The band of the Si-O stretch of OH bonded to Si (the lower in wavenumber of 2 such; one mode per cell) at the reacting site after the step O-H* + SiMe2(NMe2)2 → O-SiMe(NMe2)2* + CH4 on α-cristobalite SiO2(101) with 4.9 single silanols per nm² (1.6 nm² cell) was studied in r2SCAN+rVV10 (remark: such values missed their lab check in r2SCAN+rVV10; the product may have lower forms), where its ν̃_harm equals 910 cm-1 and its harmonic wavenumber ν̃ of the deuterated analogue (D instead of H) equals 911 cm-1.